{"compound": "bare rutile SnO2(110)", "system": "surface Sn atom (bonded to 5 O, and to N of the adsorbate; 1.3 Å below the adsorbate-free surface's top heavy atom) beside reacted HfCp(NMe2)3 (split into C9H17HfN2 (on O) and C2H6N (on Sn)), coverage 0.78 per nm²", "method": "r²SCAN+rVV10", "remark": "other products may be lower", "shortest Sn-O bond distance [Å]": 2.10, "longest Sn–O bond length [Å]": 2.15, "Sn(surface)-N(adsorbate) bond distance [Å]": 2.10}